Simulation summary

Calculations on the reaction [C5H4N]* + MoCl5 → Cl* + [C5H4N]MoCl4* at a full inhibitor layer of pyridine (bound by pyridine → C5H4N* + ½ H2; 4.5 per nm²) on TiN(100) (clean surface) (lateral cell area: 1.78 nm²) with optB88-vdW//r2SCAN+rVV10 (remark: not checked against measurements; a structure isn't fully relaxed; from a constrained structure, not a true saddle) yield a transition-state level, with the zero of energy at the separated reactants of 1.66 eV.
Calculations on an O atom (bonded to C, and to Mo of the surface) of intact adsorbed W(CO)6 on adsorbate-free Mo (110) facet (0.89 nm⁻² coverage) with r2SCAN on r2SCAN+rVV10 geometries (remark: partly dissociated, with a bond stretched by over 18%) yield a ground-state partial charge on O from Bader analysis of -1.18 e, a Bader atomic charge q(O) in the core-hole final state, hole charge counted of -0.78 e and a Bader electron gain ΔN of the adsorbate in response to core ionization (overestimates the transferred charge) of 0.86.